DFT results

formula, symmetry, system, method, remark, result
the reaction cyclo[C(CH3)CH2CHCHCHCH]* → PhMe* + H* on Mo(110), -, -, r2SCAN+rVV10//rev-vdW-DF2, the same calculation in rev-vdW-DF2 missed its lab check, barrier height from the adsorbed reactant to the transition state 0.08 eV
6-atom aluminum nucleus on the clean MgO(100) surface, -, "most favorable adsorption geometry found, cluster unreacted with the surface", r2SCAN+rVV10, this method missed its lab check, "cluster binding energy per atom vs. separated adatoms on the surface (positive = bound) 1.17 eV; E_form per atom (vs. bulk metal) 1.09 eV; average binding energy per atom of the supported cluster, free-atom reference (positive = bound) 2.65 eV; E_4 + E_2 − EN (adsorbed clusters, N the total number of atoms) 1.09 eV; E_3 + E_3 − EN (adsorbed clusters, N the total number of atoms) 2.06 eV"
4H-SiC, P6_3mc, "N_C, 4H structure, charge state +1, at the carbon site coordinated by 4 silicon atoms at 1.88 to 1.90 Å", r²SCAN, -, average Bader charge of 4 Si atoms 1.9 Å from the defect center 2.77 e; average Bader charge of 11 C atoms 3.1 Å from the defect center -2.73 e
ordered Hf0.5Zr0.5O2, P-1, "Cr_Zr, alloy with an ordered atomic arrangement", r²SCAN, -, "m_loc(Cr), q = 0, PAW-sphere projection 1.94 μ_B; m_loc(Cr), q = -1, PAW-sphere projection 2.66 μ_B; m_loc(Cr), q = -2, PAW-sphere projection 3.31 μ_B"
Cl at the coincidence interface of Cu(111) with two sheets of graphene, -, "substituting on the most compressed Cu site, one solute atom per 0.66 nm², matched at 12:13 surface cells, rotated by 16.1°, graphene strained by -1.5% and -1.5%", r2SCAN+rVV10, "not checked against measurements; an idealized interface, with no sites tried inside the graphene", E_seg relative to a substitutional site in bulk Cu (negative if bound) -0.12 eV
monoclinic HfO2(-111) chlorinated to 2.3 terminal and 6.9 bridging Cl per square nanometre, -, "etch step *HfCl2 + *O + HF(g) + HF(g) → *HfCl2-F + *O-H + HF(g) (HF splitting its H-F bond over HfCl2 and O, with a second HF as the proton's relay), at a site where one Hf atom starts bonded to O at 1.98, O at 2.03, O at 2.06, O at 2.17, O at 2.31, Cl at 2.42, Cl at 2.73 Å, 1.31 nm² cell", HSE06-D3(BJ)//r2SCAN+rVV10, not checked against measurements; a higher saddle may lie on the way; includes the strain of a crowded layer, ΔE‡ relative to the adsorbed state 1.54 eV; ETS relative to the separated reactants 0.85 eV; reverse reaction barrier with the products still adsorbed 0.63 eV
glassy SiO_x at x = 1.5 (Si44O66 structural model), -, "reaction Si-Si + NH3 → Si-NH2 + H-Si of one molecule with one Si-Si bond, at one 2.34 Å bond picked as typical, with the attacked Si bonded to 2 O and 2 Si, and the leaving Si to 4 Si at angles of 96°, 97° and 104° to the bond, with the molecule beside it, before it reacts", r2SCAN+rVV10, the glass is a bond-switching model; other bonds change too, net atomic charge on the attacked Si (Bader) 1.46 e; Bader charge on the leaving Si atom 0.21 e; q_Bader(N of the molecule) -1.33 e; QTAIM charge of the transferred H atom 0.46 e
the gas-phase dissociative electron attachment e⁻ + Si(NEtMe)(OMe)3 → Si(OMe)3⁻ + NEtMe, -, -, r2SCAN-D4//ωB97X-D3(BJ), not checked against measurements, 0 K thermochemical limit for the reaction 2.75 eV
amorphous InGaZnO4 of low density (5.24 g/cm³), -, "Zn atom (neighbours O at 1.98, 1.98, 2.01 and 2.09 Å; nearest metal Zn at 2.80 Å; 4.44 Å from the defect) at interstitial H (charge 0; as H on metal; nearest metals Zn at 1.7 Å, In at 2.2 Å, Zn at 2.5 Å, Ga at 2.8 Å and In at 3.1 Å)", HSE06 on r2SCAN geometries, a learned potential made the glass; the structure isn't a minimum in HSE06; this form is never the stable one in HSE06, s-channel spin population in the atom's projector augmented-wave sphere -0.001 electrons; p-orbital spin population in the atom's PAW sphere 0.003 electrons; net spin of d character in the atom's projector augmented-wave sphere 0.005 electrons
4H-SiC(0001) with an overlayer of Al2O3, -, O atom (bonded to 1 C at 1.42 Å and 1 Al at 1.69 Å with an angle of 164°; 0.5 Å into the amorphous Al2O3 from the interface at the C face (000-1) of 4H-SiC) in a stack, r2SCAN ΔSCF on HSE06 geometries, atoms' shifts narrowly missed their lab check; one small model of the interface, O 1s XPS peak shift towards higher binding energy from the average position inside the amorphous Al2O3 -0.65 eV
gaseous ClNO2, -, name: nitryl chloride, ωB97M-V without VV10//ωB97X-D3(BJ), not checked against measurements, static isotropic electronic polarizability α_iso 5.46 Å3
TaF* → Ta* + F* on Si-terminated TaSi2(10-12), -, -, r2SCAN+rVV10//rev-vdW-DF2, this method puts whole depositions too far uphill, reaction energy with each species adsorbed separately 1.44 eV
a free-standing (101) film of 5 cation layers cut from tetragonal (P42/nmc) ZrO2, -, "indexed on a 3.6 × 3.6 × 5.2 Å cell, at +3% biaxial strain, bare", LDA on r2SCAN+rVV10 geometries, not checked against measurements, energy of the equally strained parent crystal relative to the unstrained bulk monoclinic (P21/c) phase 128.2 meV per cation
bare (0001) surface of α-Al2O3, -, "ligand transfer O* + MoF6 → O-MoF5* + F*, which hands F to a top Al atom (originally bonded to 3 O), A = 1.37 nm² per surface cell", r2SCAN+rVV10, other bonds change too, change in zero-point energy from the separated reactants to the product 0.01 eV
amorphous Si3N4 slab terminated by NH2 (4.3 nm⁻²) and NH (4.3 nm⁻²), -, "I atom (in HfI3; bonded to Hf; one of 3 alike) of reacted HfI4 (split into HfI3 (on N) and I (on Si)), surface concentration Γ = 0.86 nm⁻²", PBEsol ΔSCF on r2SCAN+rVV10 geometries, "not checked against measurements; one small patch, and a learned potential made the glass; the surface is metastable, as it has a lower form; other products may be lower", I 3d5/2 XPS chemical shift referenced to the I atom bonded to Hf in the free HfI4 molecule -3.79 eV
P(OH)2 + OH dissociation channel of the isolated P(OH)3 molecule, -, -, ωB97M-V//ωB97X-D3(BJ), not checked against measurements, BDE at 0 K 4.52 eV